According to PBEsol + Boltzmann transport with a constant mean free path, cubic Hf1 Sn1 (space group P213) (geometry optimized at the r²SCAN level) (remark: not checked against measurements; the lattice has imaginary phonons at 295 K in one or more functionals) has a [ρ(B) − ρ(0)]/ρ(0) (orbital, B ⊥ J, mean of three axes, Bλ = 100 T nm) of 0.82 %, a [ρ(B) − ρ(0)]/ρ(0) (orbital, B ⊥ J, mean of three axes, Bλ = 1000 T nm) of 37 %, an orbital magnetoresistance with field parallel to current (average of three axes, B times mean free path = 100 T nm) of 0.52 % and an orbital magnetoresistance with field parallel to current (average of three axes, B times mean free path = 1000 T nm) of 18 %.

According to r²SCAN + Boltzmann transport with a constant mean free path, hexagonal Cu1 Sb3 Ti5 (space group P63/mcm) (geometry optimized at the r²SCAN level) (remark: not checked against measurements) has a [ρ(B) − ρ(0)]/ρ(0) (orbital, B ⊥ J, mean of three axes, Bλ = 100 T nm) of 3.1 %, a [ρ(B) − ρ(0)]/ρ(0) (orbital, B ⊥ J, mean of three axes, Bλ = 1000 T nm) of 63 %, an orbital magnetoresistance with field parallel to current (average of three axes, B times mean free path = 100 T nm) of 1.3 % and an orbital magnetoresistance with field parallel to current (average of three axes, B times mean free path = 1000 T nm) of 21 %.

According to r²SCAN + Boltzmann transport with a constant mean free path, hexagonal In1 La1 Rh1 (space group P-62m) (geometry optimized at the r²SCAN level) (remark: not checked against measurements) has a [ρ(B) − ρ(0)]/ρ(0) (orbital, B ⊥ J, mean of three axes, Bλ = 100 T nm) of 3.1 %, a [ρ(B) − ρ(0)]/ρ(0) (orbital, B ⊥ J, mean of three axes, Bλ = 1000 T nm) of 67 %, an orbital magnetoresistance with field parallel to current (average of three axes, B times mean free path = 100 T nm) of 1.8 % and an orbital magnetoresistance with field parallel to current (average of three axes, B times mean free path = 1000 T nm) of 32 %.

At the r²SCAN with spin–orbit coupling + Boltzmann transport with a constant mean free path level, Ni3Ti-type TiPd3 (geometry optimized at the r²SCAN level) (remark: not checked against measurements) shows a [ρ(B) − ρ(0)]/ρ(0) (orbital, B ⊥ J, mean of three axes, Bλ = 100 T nm) of 0.75 %, a [ρ(B) − ρ(0)]/ρ(0) (orbital, B ⊥ J, mean of three axes, Bλ = 1000 T nm) of 37 %, an orbital magnetoresistance with field parallel to current (average of three axes, B times mean free path = 100 T nm) of 0.16 % and an orbital magnetoresistance with field parallel to current (average of three axes, B times mean free path = 1000 T nm) of 5.7 %.

At the PBEsol + Boltzmann transport with a constant mean free path level, tetragonal Hf2 Zn1 (space group I4/mmm) (geometry optimized at the r²SCAN level) (remark: not checked against measurements) shows a [ρ(B) − ρ(0)]/ρ(0) (orbital, B ⊥ J, mean of three axes, Bλ = 100 T nm) of 0.79 %, a [ρ(B) − ρ(0)]/ρ(0) (orbital, B ⊥ J, mean of three axes, Bλ = 1000 T nm) of 30 %, an orbital magnetoresistance with field parallel to current (average of three axes, B times mean free path = 100 T nm) of 0.44 % and an orbital magnetoresistance with field parallel to current (average of three axes, B times mean free path = 1000 T nm) of 19 %.

At the r²SCAN with spin–orbit coupling + Boltzmann transport with a constant mean free path level, LaIr2B2C (space group I4/mmm) (r2SCAN structure) (remark: not checked against measurements) shows a [ρ(B) − ρ(0)]/ρ(0) (orbital, B ⊥ J, mean of three axes, Bλ = 100 T nm) of 0.47 %, a [ρ(B) − ρ(0)]/ρ(0) (orbital, B ⊥ J, mean of three axes, Bλ = 1000 T nm) of 18 %, an orbital magnetoresistance with field parallel to current (average of three axes, B times mean free path = 100 T nm) of 0.15 % and an orbital magnetoresistance with field parallel to current (average of three axes, B times mean free path = 1000 T nm) of 7.8 %.

At the PBEsol + Boltzmann transport with a constant mean free path level, orthorhombic Ca1 Cd1 Pd1 (space group Pnma) (structure optimized with r2SCAN, axes chosen so that c > a > b) (remark: not checked against measurements) shows a [ρ(B) − ρ(0)]/ρ(0) (orbital, B ⊥ J, mean of three axes, Bλ = 100 T nm) of 3.4 %, a [ρ(B) − ρ(0)]/ρ(0) (orbital, B ⊥ J, mean of three axes, Bλ = 1000 T nm) of 63 %, an orbital magnetoresistance with field parallel to current (average of three axes, B times mean free path = 100 T nm) of 1.8 % and an orbital magnetoresistance with field parallel to current (average of three axes, B times mean free path = 1000 T nm) of 26 %.

At the HSE06 + Boltzmann transport with a constant mean free path level, Na2Tl (space group C2221) (r2SCAN structure, axes a < c < b) (remark: not checked against measurements; its Fermi surface is small, so slight doping could change this greatly) shows a [ρ(B) − ρ(0)]/ρ(0) (orbital, B ⊥ J, mean of three axes, Bλ = 100 T nm) of 5.3 %, a [ρ(B) − ρ(0)]/ρ(0) (orbital, B ⊥ J, mean of three axes, Bλ = 1000 T nm) of 180 %, an orbital magnetoresistance with field parallel to current (average of three axes, B times mean free path = 100 T nm) of 1.8 % and an orbital magnetoresistance with field parallel to current (average of three axes, B times mean free path = 1000 T nm) of 19 %.